otherwise H-covered Si(001)-2×1, reaction SiH3CH3(g) → SiH2CH3* + H* (dissociative adsorption) at neighbouring atoms of two dimers in one row (bare Si and bare Si), 2.36 nm² cell by r²SCAN+rVV10 => zero-point correction to the activation barrier (from the adsorbed state) -0.04 eV, zero-point correction to the transition-state energy (relative to the separated reactants) -0.02 eV, zero-point correction to the adsorption energy before reaction 0.02 eV, zero-point correction to the reaction energy (from the separated reactants to the product) 0.05 eV
amorphous SiO2 with 4.1 OH per nm², reaction O-H* + Si(OEt)4 → O-Si(OEt)3* + EtOH (first ligand exchange), 1.45 nm² cell by r²SCAN+rVV10 (remark: one patch of a glass that a learned potential made) => zero-point correction to the activation barrier (from the adsorbed state) -0.09 eV, zero-point correction to the transition-state energy (relative to the separated reactants) -0.08 eV, zero-point correction to the adsorption energy before reaction 0.01 eV, zero-point correction to the reaction energy (from the separated reactants to the separated products) -0.01 eV